Computed values

With r2SCAN+rVV10, we obtain for Bi<sub>8</sub>Pd<sub>3</sub>Sr<sub>4</sub> (P-4m2, No. 115) a wavelength (dip in reflectance) of 420 nm and a reflectance (dip in reflectance) of 27 %.

Calculations on V<sub>2</sub>TaMgO<sub>6</sub> (P1, No. 1) with r2SCAN+U yield an electron density of states mass of 17 m_e, an effective density of conduction states at 300 K of 1.8e+21 per cm³, a distance to the next conduction band of its spin of 0.93 eV, a hole mass of 11 m_e, a hole density of states mass of 12 m_e and an effective density of valence states at 300 K of 1.1e+21 per cm³.